DFT results

| Compound | Symmetry | System | Method | Remark | Result |
|---|---|---|---|---|---|
| clean MgO(100) slab | - | surface Mg atom (bonded to 3 O, and to Cl of the adsorbate; 0.4 Å above the adsorbate-free surface's top heavy atom) beside the adsorbed product of the step TiCl4 → TiCl3* + Cl*, adsorption density 0.71 nm⁻² | r²SCAN on r²SCAN+rVV10 geometries | the product may have lower forms | Bader charge of Mg (ground state) 1.67 e; Bader charge of Mg (with the core hole, counting its charge) 2.21 e |
| h-BN | P63/mmc | (Mg_B–C_B) defect complex, at the measured lattice, charge 0, atom: Mg with 4 N at 1.88 to 2.20 Å, part of the defect | DFT (r2SCAN) | - | Bader charge of Mg (ground state) 1.61 e |